First-principles data

Cl interstitial in amorphous In-Ga-Zn-O (In:Ga:Zn = 1:4:1), at a site where it rests at charge -1 as a chloride ion, with Cl bonded to Zn at 2.50 Å, In at 2.60 Å, Zn at 2.66 Å, Fermi level at the conduction band minimum, against ½Cl2 by DD-PBE0 (remark: a learned potential made the glass; not checked against measurements; one site in one model) -> energy required to form the defect in charge state -1 -1.62 eV
Cl_O in amorphous Ga-Zn oxide (Ga:Zn = 5:1), at an O site originally bonded to Ga at 1.85 Å, Ga at 1.85 Å, Ga at 1.89 Å by HSE06 (relaxed in HSE06) (remark: a learned potential made the glass; not checked against measurements; one site in one model; a lower form of another sort isn't counted) -> Fermi level, counted upwards from the conduction band minimum, at which the ion takes two electrons and parts into a neutral O vacancy and a distant ion (charge +1) -0.63 eV